Computed values

CeCI (#12) by HSE -> calculated band gap Eg 0.00 eV
BiInMoO6 (P-31c) by r²SCAN -> principal component of the electric field gradient at the bismuth site -2.09 ×10²¹ V/m², EFG asymmetry (Bi) 0.00, size of the Bi NMR quadrupolar coupling CQ 21.4 MHz, Bi NQR frequency ν_NQR (highest line) 3.56 MHz, principal component of the electric field gradient at the indium site 4.76 ×10²¹ V/m², EFG asymmetry (In) 0.00
ScZnGa (P63/mmc) by r²SCAN -> absorption cross section per unit volume of a small sphere in water from 400 to 700 nm 16 μm²/μm³, absorption cross section per unit volume of a small sphere in water from 700 to 1350 nm 6.5 μm²/μm³
C22H28I2N4Ni (P-1) by r²SCAN+rVV10 -> dNN(H–C) 1.08 Å, dNN(N–C) 1.35 Å, dNN(Ni–C) 1.88 Å, dNN(Ni–I) 2.48 Å
Sc3RuPt2 (#123) by r²SCAN -> energy width ΔE of the hyperbolic window 0.00 eV, mean interband ε″ (800–2500 nm) 39
AmCm(PO4)2 (#119) by r²SCAN shifted to the HSE06 gap -> refractive index extrapolated to infinite wavelength 1.75, high-frequency dielectric constant 3.07, index of refraction n for 589 nm light 1.77, static electronic birefringence 0.066, birefringence at 589 nm 0.069, Abbe number Vd 59
BaYb2NiO5 (#71) by HSE -> calculated smallest valence-to-conduction band separation at the same k-point 3.62 eV
Sc7S (#63) by r²SCAN -> volume 22.5 Å^3/atom